Na3Sc2InO6 (C2/m) | r2SCAN shifted to the HSE06 gap | long-wavelength index of refraction: 1.85 | high-frequency relative permittivity: 3.43 | index of refraction at 589 nm: 1.89 | optical birefringence (λ → ∞): 0.098 | birefringence Δn at 589 nm: 0.106 | reciprocal dispersive power: 36
BaCr2PaO8 (P-1) | r2SCAN+U shifted to the HSE06 gap | long-wavelength index of refraction: 2.00 | high-frequency relative permittivity: 3.99 | index of refraction at 589 nm: 2.22 | optical birefringence (λ → ∞): 0.076 | birefringence Δn at 589 nm: 0.269 | E_onset (direct absorption, α = 1/μm): 2.19 eV
CaTi2O4 (Pmmn) | r2SCAN+U shifted to the HSE06 gap | long-wavelength index of refraction: 2.14 | high-frequency relative permittivity: 4.57 | index of refraction at 589 nm: 2.38 | optical birefringence (λ → ∞): 0.258 | birefringence Δn at 589 nm: 0.538 | E_onset (direct absorption, α = 1/μm): 2.29 eV
LiSr2CeSe4 (P2/m) | r2SCAN+rVV10 shifted to the HSE06 gap | long-wavelength index of refraction: 2.18 | high-frequency relative permittivity: 4.74 | index of refraction at 589 nm: 2.26 | optical birefringence (λ → ∞): 0.062 | birefringence Δn at 589 nm: 0.076 | E_onset (direct absorption, α = 1/μm): 3.98 eV